Task: estimate the SCAN+rVV10 result for Cd_Na in Na2MgH4Se2O10 (#2) (1 in 4).
Answer: cell spin magnetic moment 1 μB and max. atomic spin moment m_s 0.388 μB

Task: estimate the AM05 result for a neutral Al vacancy (next to 10 Al and 2 Cr) in CrAl7 (Fm-3m) (32-atom cell) (remark: doubtful).
Answer: cell spin magnetic moment 11.97 μB